Computed values

At the r2SCAN+D3(BJ) level, C4Br2F6Te (C2/c) shows a mean first-shell distance at the Br site of 2.693 angstrom.
At the r2SCAN+rVV10 level, HgMnBr6 (C2/m) shows a mean first-shell distance at the Br site of 2.463 angstrom.
According to HSE06, Li2CrBr4 (C2/m) has a mean first-shell distance at the Br site of 2.745 angstrom.